Simulation summary

rhombohedral Hg2SeTe (R3m) / DFT (r2SCAN) / crystal density: 7.770 g cm⁻³ / avg. NN distance rNN: 2.734 Å / a: 4.514 Å / c-axis length: 44.16 Å / average distance from the Hg site to its 4 nearest neighbors: 2.765 Å
monoclinic Th4N4ClF3 (Cm) / hybrid DFT (HSE06) / theoretical band-gap energy: 3.3 eV
cubic TaRuAs (F-43m) / DFT (PBEsol) (remark: doubtful) / εs: 31
monoclinic Rb2LaBiTe2S2 (P2/m) / BLYP / directional harmonic mean hole mass ⟨1/mh*⟩⁻¹: 0.382 mₑ
rutile GeO2 (P42/mnm) / hybrid DFT (HSE06) / theoretical lowest direct bandgap: 3.736 eV; vs observed: band gap 4.68 eV (rutile)
InAlPAs (Pmc21) / DFT (PBEsol) / theoretical lowest direct bandgap: 1.114 eV
cubic Cs3OI (Pm-3m), in the Rb3OI lattice / HISS+SOC / theoretical band-gap energy: 2.1 eV
orthorhombic Ta5W3 (Cmmm) / HSEsol / theoretical band-gap energy: 0.0 eV